Computed values

[PBEsol on rescaled r²SCAN geometries] Cu (Fm-3m), N-O pair (interstitial N and interstitial O), 108-site supercell, 3.71 Å apart, sharing 1 host neighbour, N beside 6 Cu, O beside 6 Cu (remark: not checked against measurements): binding energy (positive if they attract) = 0.059 eV